Calculated properties

With PBE0-D3(BJ)//ωB97X-D3(BJ), we obtain for the gas-phase dissociative ionization e⁻ + ZrEt → Zr⁺ + C2H5 + 2 e⁻ (remark: not checked against measurements; a ground state's spin is unsure; an atom's spin-orbit lowering may be too small) a thermochemical reaction threshold ΔE(0 K) of 8.80 eV.
With ωB97M-V//ωB97X-D3(BJ), we obtain for the gas-phase dissociative ionization e⁻ + PH2(OiPr) → PH(OiPr)⁺ + H + 2 e⁻ (remark: not checked against measurements) a thermochemical reaction threshold ΔE(0 K) of 10.74 eV.
With ωB97M-V//ωB97X-D3(BJ), we obtain for the gas-phase dissociative electron attachment e⁻ + CO → C⁻ + O (remark: not checked against measurements) a thermochemical reaction threshold ΔE(0 K) of 9.80 eV.
Calculations on the gas-phase dissociative ionization e⁻ + B(vinyl)Cl2 → B(vinyl)Cl⁺ + Cl + 2 e⁻ with PBE0-D3(BJ)//ωB97X-D3(BJ) (remark: not checked against measurements) yield a thermochemical reaction threshold ΔE(0 K) of 11.88 eV.
With PBE0-D3(BJ)//ωB97X-D3(BJ), we obtain for the gas-phase electron-impact dissociative ionization e + AsOBr2 → AsOBr⁺ + Br + 2e (remark: not checked against measurements) a thermochemical reaction threshold ΔE(0 K) of 11.36 eV.
With r2SCAN-D4//ωB97X-D3(BJ), we obtain for the gas-phase dissociative ionization e⁻ + PO(OMe)2 → P(OMe)2⁺ + O + 2 e⁻ (remark: not checked against measurements) a thermochemical reaction threshold ΔE(0 K) of 12.13 eV.
Calculations on the ionizing electron collision that splits a free PtCl molecule to give Cl + Pt⁺ + 2e with CCSD(T)//ωB97X-D3(BJ) (remark: not checked against measurements) yield a thermochemical reaction threshold ΔE(0 K) of 12.11 eV.
Calculations on the formation of the MnO(OH)⁺/OH⁻ ion pair in electron collisions with free MnO(OH)2 molecules with B2GP-PLYP-D3(BJ)//ωB97X-D3(BJ) (remark: not checked against measurements; spin-contaminated) yield a thermochemical reaction threshold ΔE(0 K) of 10.58 eV.